DFT results

r²SCAN+rVV10 predicts that antifluorite rubidium oxide (No. 225) (at 300 K) has a median mean free path (MFP) of heat-conducting phonons of 6.8 nm, a median group velocity of heat-carrying phonons of 2.3 km s⁻¹ and a median heat-carrier lifetime of 3.0 ps.
r2SCAN predicts that strontium bromapatite (Sr₅P₃O₁₂Br) has a highest polar longitudinal optical phonon frequency of 1095 cm^-1.
r2SCAN predicts that Cu2HgSiSeS3 (Cm) has a piezoelectric stress coefficient e33 maximized over crystal orientation of 0.47 C m⁻², a maximum d33 over all directions of 6.2 pC/N, a maximum shear piezoelectric charge constant of 16.4 pC/N, a magnitude of the hydrostatic piezoelectric coefficient dh of 1.3 pC/N, a piezoelectric voltage constant g33 maximized over crystal orientation of 47.3 mV m/N and a highest electromechanical coupling constant K² (thickness mode) of 1.4 %.
r2SCAN gives monoclinic Cr₂PdAg₂S₆ (No. 12) (at 300 K) a κL along a in a single 100 nm grain of 4.8 W/mK, a lattice contribution to the thermal conductivity along b within one grain of size 100 nm of 4.5 W/mK and a c-axis lattice thermal conductivity of a single 100 nm grain of 3.1 W/mK.
r2SCAN gives ScNbIr2Sb2 (Pmn21) (remark: signs depend on the cell's orientation) an electronic part of the linear electro-optic coefficient r33 of 0.48 pm/V, an electronic part of the linear electro-optic coefficient r13 of -0.57 pm/V, an electronic part of the linear electro-optic coefficient r51 of -0.58 pm/V, an electronic part of the linear electro-optic coefficient r42 of 0.56 pm/V and an electronic part of the linear electro-optic coefficient r23 of 0.56 pm/V.
HSE06 + spin-orbit coupling gives electrons in HgCd2SeS2 (Cmc21) a 900 K Seebeck coefficient when doped to 1e+18 carriers per cubic centimeter of -375 μV K⁻¹, a 900 K Seebeck coefficient when doped to 1e+19 carriers per cubic centimeter of -190 μV K⁻¹ and a 900 K Seebeck coefficient when doped to 1e+20 carriers per cubic centimeter of -66 μV K⁻¹.
r²SCAN + spin-orbit coupling predicts that p-type transport in orthorhombic LuScO₃ (lutetium scandate) (No. 62) has a 300 K Seebeck coefficient when doped to 1e+18 carriers per cubic centimeter of 744 μV K⁻¹, a 300 K Seebeck coefficient when doped to 1e+19 carriers per cubic centimeter of 546 μV K⁻¹, a 300 K Seebeck coefficient when doped to 1e+20 carriers per cubic centimeter of 350 μV K⁻¹ and a 300 K Seebeck coefficient when doped to 1e+21 carriers per cubic centimeter of 163 μV K⁻¹.
r²SCAN+U and HSE06 predicts that trigonal Mo₃YLiO₈ (No. 156) has a frequency of the most intense IR-active phonon of 406 cm^-1, an absolute infrared intensity of the most intense band of 2447 km/mol, a total infrared absorption intensity of 12661 km/mol and a highest polar longitudinal optical phonon frequency of 821 cm^-1.
r2SCAN predicts that tetragonal TaHfScO₆ (No. 102) (at 600 K) has a 50% quantile of the κL-weighted phonon frequency distribution of 70 cm^-1 and a 90% quantile of the κL-weighted phonon frequency distribution of 216 cm^-1.
HSE06 + spin-orbit coupling gives tetragonal WGe₂ (tungsten digermanide) (No. 139) an undoped a-axis Seebeck coefficient at 300 K of 4 μV K⁻¹, an undoped a-axis Seebeck coefficient at 600 K of 10 μV K⁻¹, an undoped a-axis Seebeck coefficient at 900 K of 17 μV K⁻¹, an intrinsic Seebeck coefficient along the c axis at 300 K of -21 μV K⁻¹, an intrinsic Seebeck coefficient along the c axis at 600 K of -47 μV K⁻¹ and an intrinsic Seebeck coefficient along the c axis at 900 K of -69 μV K⁻¹.
r²SCAN + spin-orbit coupling gives p-type transport in orthorhombic germanium selenide (remark: The undoped crystal's own electrons and holes change the coefficient by 10 μV/K or more up to 10¹⁸ per cm³ at 900 K, and the second set's often at heavier doping and lower temperature too. Those values hang on the gap, and on giving electrons and holes the same relaxation time. r2SCAN usually makes a gap too narrow. HSE06 gives these bands a gap of 1.34 eV) a 900 K Seebeck coefficient when doped to 1e+18 carriers per cubic centimeter of 511 μV K⁻¹, a 900 K Seebeck coefficient when doped to 1e+19 carriers per cubic centimeter of 509 μV K⁻¹, a 900 K Seebeck coefficient when doped to 1e+20 carriers per cubic centimeter of 316 μV K⁻¹ and a 900 K Seebeck coefficient when doped to 1e+21 carriers per cubic centimeter of 137 μV K⁻¹.
r2SCAN gives orthorhombic NbSr₅N₅ (No. 57) an rms vibrational amplitude of Sr in the a direction at 298 K of 0.087 angstrom, an rms displacement of Sr along the b axis at 298 K of 0.091 angstrom, a Sr c-axis RMS displacement at 298 K of 0.089 angstrom, an rms vibrational amplitude of Nb in the a direction at 298 K of 0.070 angstrom, an rms displacement of Nb along the b axis at 298 K of 0.066 angstrom and a Nb c-axis RMS displacement at 298 K of 0.067 angstrom.
PBEsol + spin-orbit coupling predicts that rhombohedral Ir₂RhSc₄ (No. 166) has a (1/ρ)(dρ/dT) at 300 K of 0.37 % per K, a specific electrical resistance at 77 K of 3.5 μΩ-cm, an electrical resistivity ρ at 300 K of a 8 nm wire oriented along the most favourable of the three axes of 41 μΩ-cm, a current-weighted electron mean free path at 300 K of 8.2 nm, a Drude relaxation time at 300 K of 18 fs and an electronic thermal conductivity κe at 300 K estimated using the Wiedemann-Franz law of 31 W/mK.
r2SCAN gives LiGaRh4O8 (F-43m) a piezoelectric stress coefficient e33 maximized over crystal orientation of 0.05 C m⁻², a maximum d33 over all directions of 0.4 pC/N, a maximum shear piezoelectric charge constant of 0.7 pC/N, a magnitude of the hydrostatic piezoelectric coefficient dh of 0.0 pC/N, a piezoelectric voltage constant g33 maximized over crystal orientation of 4.3 mV m/N and a highest electromechanical coupling constant K² (thickness mode) of 0.0 %.
r2SCAN gives orthorhombic Ho₂BaO₄ (No. 62) a high-frequency dielectric constant of 4.03, a lattice contribution to the static dielectric constant of 13.7, an index of refraction of 2.01, a double refraction of 0.030, a below-bandgap Fresnel reflectance of 0.112 and an αel of 12.9 Å³ per formula unit.
r²SCAN + spin-orbit coupling predicts that n-type conduction in monoclinic BiS₂ (bismuth disulfide) (No. 4) (remark: The undoped crystal's own electrons and holes change the coefficient by 10 μV/K or more up to 10¹⁹ per cm³ at 900 K, and the second set's often at heavier doping and lower temperature too. Those values hang on the gap, and on giving electrons and holes the same relaxation time. r2SCAN usually makes a gap too narrow. HSE06 gives these bands a gap of 0.96 eV) has a 900 K Seebeck coefficient when doped to 1e+18 carriers per cubic centimeter of -247 μV K⁻¹, a 900 K Seebeck coefficient when doped to 1e+19 carriers per cubic centimeter of -369 μV K⁻¹, a 900 K Seebeck coefficient when doped to 1e+20 carriers per cubic centimeter of -219 μV K⁻¹ and a 900 K Seebeck coefficient when doped to 1e+21 carriers per cubic centimeter of -96 μV K⁻¹.